DFT results

LDA predicts that orthorhombic Ta3C4 (space group Immm) has a theoretical bandgap of 0.00 eV.
HSE12s gives YLuIn2Al4 (space group P4/mmm) a C33 of 142.5 GPa, a C44 of 54.19 GPa, a ν_VRH of 0.200, a polycrystalline longitudinal sound velocity of 4.852 km s⁻¹, a transverse sound velocity vt of the polycrystalline aggregate of 2.970 km s⁻¹ and an elastic Debye temperature θD of 356.3 K.